Task: estimate the r2SCAN result for calciotantite (Ta4CaO11).
Answer: electron polaron level below the CBM 0.85 eV and stabilization energy due to electron self-trapping 0.26 eV

Q: What does r2SCAN+rVV10 give for monoclinic GaMgAgSe3 (Cm, no. 8)?
A: The ρ_calc is 4.84 g/cm^3, the E_compound − E_competing phases is 37 meV/atom and the cohesive energy of the solid is 3.48 eV atom⁻¹.

Q: What does r2SCAN give for tetragonal Sc4Si2N (I4/mmm, no. 139)?
A: The ρ_calc is 3.29 g/cm^3, the E_compound − E_competing phases is 94 meV/atom, the cohesive energy of the solid is 5.43 eV atom⁻¹ and the DOS at EF is 0.73 per eV per atom.

Task: estimate the the study of a molecule's splitting in DFT (r2SCAN, on a path from the gas that only a learned potential relaxed) result for the (1 1 -2) facet of monoclinic Ni7Tc3 (C2/m, no. 12) (remark: on (11−2)).
Answer: dissociative adsorption barrier of gas-phase H2 (r2SCAN) 0 eV

Q: What does r2SCAN give for the (0 2 1) facet of orthorhombic Al5Rh3La2 (Ibam, no. 72)?
A: The workfunction is 3.61 eV.

Q: What does r2SCAN+rVV10 give for orthorhombic Y2PbTe4 (Pnma, no. 62)?
A: The average volume per atom is 34.2 Å³/atom.

Q: What does r2SCAN give for orthorhombic SnZnAg6 (Pmm2, no. 25)?
A: The formation energy per atom is 0.02 eV atom⁻¹.

Q: What does r2SCAN give for orthorhombic CuNb5 (Cmmm, no. 65)?
A: The magnetization M is 0.00 μB/atom.

Task: estimate the HSE06 result for orthorhombic CdCu2SiSe3S (Pmn21, no. 31).
Answer: calculated band gap 1.82 eV

Q: What does r2SCAN give for the (10-14) facet of rhombohedral ordered Hf0.75Zr2.25O (R32, no. 155)?
A: The surface formation energy is 2.06 J m⁻².

Q: What does r2SCAN give for the (100) surface of SrAl12 (I4/mmm)?
A: The surface formation energy is 0.87 J m⁻².

Task: estimate the r2SCAN result for rhombohedral Ag3LaS3 (R-3, no. 148).
Answer: G-modulus 22 GPa and E-modulus 58 GPa